compound & space group & theory & theoretical density [g/cm3] & nearest-neighbor distance averaged over all atoms [angstrom] & cell parameter a [angstrom] & cell length c [angstrom] & average bond length from Pt to its 4 closest atoms [angstrom] \\
\hline
RuPtBaGe$_2$ & #119 & r2SCAN & 8.884 & 2.661 & 4.201 & 12.26 & 2.460 \\